BaSe2 [C2/c] / r²SCAN+rVV10 / magnetic moment: 0.0 Bohr magnetons per atom
Mg3VSe4 [Pm-3m] / r²SCAN+rVV10 / magnetic moment: 0.0 Bohr magnetons per atom
Cu2V2Te3 [P6_3/mmc] / DFT (r2SCAN) / magnetic moment: 0.0 Bohr magnetons per atom
Li3Y3Te2O12 [Ia-3d] / hybrid DFT (HSE06) / magnetic moment: 0.0 Bohr magnetons per atom